Computed values

hybrid DFT (HSE06) gives Li on Mg's site next to a vacancy of Mg in MgO (space group Fm-3m) (charge 0, spin 1/2, about C2v symmetry, nucleus: Li with 6 O at 1.90 to 2.23 Å, part of the defect, 2.07 Å from the atom with the most spin) a ⁷Li isotropic hyperfine coupling constant of -7.05 MHz, a lithium-7 axial hyperfine parameter (A∥ − a_iso)/2 of 2.63 MHz, a ⁷Li quadrupolar coupling constant CQ of 0.12 MHz, a site spin magnetisation (Voronoi-cell integration) of 0.006 electrons, a local s-channel spin population (PAW-sphere projection) of -0.001 electrons and a p-orbital spin population in the atom's PAW sphere of -0.001 electrons.

PBEsol on HSE06 geometries gives Li on Ga's site next to Ti on Ga's site in β-Ga2O3 (space group C2/m) (charge +1, spin 1, on the Ga site with 4 O at a mean 1.84 Å and the Ga site with 6 O at a mean 2.00 Å, about C1 symmetry, nucleus: Li with 4 O at 1.84 to 1.95 Å, part of the defect, 1.93 Å from the atom with the most spin) a ⁷Li isotropic hyperfine coupling constant of -1.96 MHz, a lithium-7 axial hyperfine parameter (A∥ − a_iso)/2 of -0.87 MHz, a ⁷Li quadrupolar coupling constant CQ of 0.12 MHz and a site spin magnetisation (Voronoi-cell integration) of -0.005 electrons.